Calculated properties

formula	space group	case	functional	defect's donor level, below the conduction-band bottom [eV]	defect's deepest level, from the nearer band edge [eV]	defect's acceptor level, above the valence-band top [eV]	formation energy of interstitial H⁺ at the valence-band top, from H2 gas [eV]
monoclinic ZnBa2O3	No. 15	H interstitial	r²SCAN, against HSE06's band edges	1.48	1.48	2.93	-1.36